Computed values

HSE06 hybrid DFT predicts that the Ga-Zn pair (Ga_{Si}–Zn_{Si}) in diamond cubic elemental silicon in Fd-3m (charge 0, spin 1/2, about Cs symmetry, nucleus: Ga with 3 Si at 2.36 to 2.38 Å, part of the defect, 4.12 Å from the atom with the most spin) (remark: probably depends on the cell's size) has an atomic spin population (Voronoi partitioning) of 0.010 electrons, an atomic s spin population ρ_s (PAW sphere) of -0.001 electrons, a p-projected spin magnetization within the atom's PAW sphere of 0.013 electrons and a d-orbital spin population in the atom's PAW sphere of 0.003 electrons.
r2SCAN on HSE06 geometries predicts that interstitial B in zinc-blende SiGe in F-43m (an ordered alloy, charge 0, spin 1/2, about Cs symmetry, nucleus: Si with 4 Ge at 2.40 to 2.46 Å, 5.85 Å from the atom with the most spin) (remark: this charge is never the stable one) has an atomic spin population (Voronoi partitioning) of 0.042 electrons.